Calculated properties

r2SCAN+rVV10//rev-vdW-DF2 predicts that the decomposition step of surface-bound cyclic C(CH2CH3)CH2CH2CH2CH to cyclic C(CH2CH3)CH2CH2CHCH plus adsorbed H on Ir(100) (remark: the same calculation in rev-vdW-DF2 missed its lab check) has an activation barrier relative to the adsorbed reactant of 0.33 eV and a transition-state energy referenced to the vapour-phase reactant of -1.83 eV.

optB88-vdW//rev-vdW-DF2 gives the reaction Rh(acac)(CO)2* → Rh(CH3C(O)CHC(CH2)O)(CO)2* + H* on Rh(211) precovered with 1.7 acac per nm² (1.78 nm² cell, acac: acetylacetonate) (remark: the same calculation in rev-vdW-DF2 missed its lab check on clean surfaces' barriers) an activation barrier relative to the adsorbed reactant of 1.23 eV.

rev-vdW-DF2 gives the dissociation of adsorbed CH3OH to adsorbed CH3 and OH on the Ru(10-15) surface with C2H5 preadsorbed at a coverage of 5.9 nm⁻² (slab area 1.35 × 10⁻¹⁴ cm² per cell) (remark: this method missed its lab check on clean surfaces' barriers; the layer has a lower arrangement that the search missed; the search may have missed a lower arrangement of the layer) an activation barrier relative to the adsorbed reactant of 1.54 eV and a transition-state energy referenced to the vapour-phase reactant of 1.01 eV.

r2SCAN+rVV10//rev-vdW-DF2 gives the elementary step MoO2I2* → MoO2I* + I* on Si-covered Mo(321) with 5.4 preadsorbed Si atoms per nm² (slab area 1.11 × 10⁻¹⁴ cm² per cell) (remark: the same calculation in rev-vdW-DF2 missed its lab check on clean surfaces' barriers; it may split as it lands) an activation barrier relative to the adsorbed reactant of 0.31 eV.